DFT results

LiAl(SO4)2 (space group No. 81) by G0W0 from r2SCAN => lowest direct r2SCAN+G0W0 bandgap 10.08 eV, direct QP gap minus fundamental QP gap (G_0W_0 from r2SCAN) 0.03 eV
KBa2Al2F11 (space group No. 139) by G0W0 from r2SCAN => lowest direct r2SCAN+G0W0 bandgap 12.07 eV, direct QP gap minus fundamental QP gap (G_0W_0 from r2SCAN) 0.00 eV
Ra3In2O5Cl2 (space group No. 139), start: r²SCAN by G0W0 from r2SCAN => lowest direct r2SCAN+G0W0 bandgap 3.59 eV, direct QP gap minus fundamental QP gap (G_0W_0 from r2SCAN) 0.74 eV
NaLaS2 (space group No. 186) by G0W0 from r2SCAN => lowest direct r2SCAN+G0W0 bandgap 4.34 eV, direct QP gap minus fundamental QP gap (G_0W_0 from r2SCAN) 0.27 eV
RbAgC2 (space group No. 187), start: r²SCAN by G0W0 from r2SCAN => lowest direct r2SCAN+G0W0 bandgap 5.21 eV, direct QP gap minus fundamental QP gap (G_0W_0 from r2SCAN) 0.04 eV
RbPF6 (space group No. 148), start: r²SCAN by G0W0 from r2SCAN => lowest direct r2SCAN+G0W0 bandgap 13.41 eV, direct QP gap minus fundamental QP gap (G_0W_0 from r2SCAN) 0.00 eV
LiBaH3 (space group No. 221) by G0W0 from r2SCAN => lowest direct r2SCAN+G0W0 bandgap 4.64 eV, direct QP gap minus fundamental QP gap (G_0W_0 from r2SCAN) 0.38 eV
RuGa3 (space group P42/mnm), start: r²SCAN by G0W0 from r2SCAN => lowest direct r2SCAN+G0W0 bandgap 1.09 eV, direct QP gap minus fundamental QP gap (G_0W_0 from r2SCAN) 0.39 eV
MgIn2Se4 (space group C2/m), start: r²SCAN by G0W0 from r2SCAN => lowest direct r2SCAN+G0W0 bandgap 2.53 eV, direct QP gap minus fundamental QP gap (G_0W_0 from r2SCAN) 0.15 eV
NaNO3 (space group No. 2), start: r²SCAN by G0W0 from r2SCAN => lowest direct r2SCAN+G0W0 bandgap 8.09 eV, direct QP gap minus fundamental QP gap (G_0W_0 from r2SCAN) 0.16 eV
3R-ZrCl2, start: r²SCAN by G0W0 from r2SCAN => lowest direct r2SCAN+G0W0 bandgap 2.03 eV, direct QP gap minus fundamental QP gap (G_0W_0 from r2SCAN) 0.58 eV
Zn3PCl3 (space group No. 6) by G0W0 from r2SCAN => lowest direct r2SCAN+G0W0 bandgap 3.33 eV, direct QP gap minus fundamental QP gap (G_0W_0 from r2SCAN) 0.00 eV